Calculated properties

At the r2SCAN+rVV10//rev-vdW-DF2 level, Si3H8* → SiH3SiH2SiH2* + H* on TaSi2(10-12), Si-terminated, 3.9 N(CH3)2 nm⁻² precoverage (1.53 nm² cell) (remark: the same calculation in rev-vdW-DF2 missed its lab check on clean surfaces' barriers; the surface itself rearranges; the layer rearranges into a higher form than its reference, and a lower one may exist; an adsorbed state may be short-lived) shows an ETS − E(separately adsorbed products) of 0.87 eV.